{"formula": "a-HfO2 with OH coverage of 6.7 nm⁻²", "case": "surface Hf atom (bonded to 6 O, and to O of the adsorbate; 3.1 Å below the adsorbate-free surface's top heavy atom) beside reacted hexafluoroacetylacetone (enol) (split into C5HF6O2 (on Hf) and H (on O)), at a coverage of 0.84/nm²", "xc": "HSE06 ΔSCF on r²SCAN+rVV10 geometries", "remark": "its lab check passed, but had no case like this; one small patch, and a learned potential made the glass; its calibration, in a metal, may not carry over; other products may be lower; less sure for a transition metal in a compound", "hafnium 4f7/2 ionisation energy referred to the adsorbate-free surface's vacuum level after calibration against a single measured line [eV]": 21.18}